{"compound": "MnCoGe", "space_group": "P63/mmc", "system": "(10-10) surface, 3.5 Å film", "method": "PBEsol+SOC", "E_surf [J/m²]": 2.09}
{"compound": "CsKS", "space_group": "P4/nmm", "system": "(100) surface, 15.1 Å film", "method": "GGA-PBEsol", "E_surf [J/m²]": 0.24}
{"compound": "CoPdNi2 intermetallic", "space_group": "I-4m2", "system": "neutral O at an interstitial site, 32 atoms/cell", "method": "r2SCAN meta-GGA", "largest host-atom relaxation distance [Å]": 0.415}
{"compound": "manganese beryllium telluride MnBeTe2", "space_group": "Cm", "method": "SCAN+rVV10", "remark": "not the ground state", "largest atomic spin magnetic moment [μ_B]": 4.442}
{"compound": "hafnium titanium carbide HfTiC2", "space_group": "R3m", "system": "B at the C position (site 7 of 8), 4.17% B doping", "method": "GGA-PBEsol", "N(E) within ~0.4 eV of EF [states/eV per atom]": 0.175}
{"compound": "InSnTe", "system": "Sb substituting for Sn in a sheet, 1 in 8", "method": "r2SCAN meta-GGA", "remark": "doubtful", "work function φ [eV]": 4.09}
{"compound": "VMn5Ga4", "space_group": "P4/mmm", "system": "(110) surface, 4.0 Å film", "method": "PBEsol+DMFT", "largest persistent d-electron local moment in the paramagnet [μ_B]": 3.510, "largest instantaneous d-shell moment m_inst [μ_B]": 3.655}
{"compound": "CdSiP2 chalcopyrite", "method": "GGA-PBEsol", "hole effective mass (harmonic mean over directions) [m_e]": 0.262, "experiment": "hole mass 0.7 m_e (chalcopyrite)"}
{"compound": "Ga5N3P2", "space_group": "R3m", "system": "neutral Ga vacancy (site 2 of 5), 30 atoms/cell", "method": "DFT-LDA", "N(E) within ~0.4 eV of EF [states/eV per atom]": 0.259}
{"compound": "Nb4W3Mo2", "space_group": "P-3m1", "method": "HSE12s", "N(E) within ~0.2 eV of EF [states/eV per atom]": 0.478}
{"compound": "beryllium zinc sulfide BeZnS2", "space_group": "Cm", "system": "(11-20) surface, 7.2 Å thin film", "method": "DFT-LDA", "valence band maximum below the vacuum level [eV]": 6.49}
{"compound": "WAl5", "space_group": "P6322", "system": "Ru substituting for Al (site 1 of 3), 1 in 40", "method": "AM05", "N(E) within ~0.4 eV of EF [states/eV per atom]": 0.300}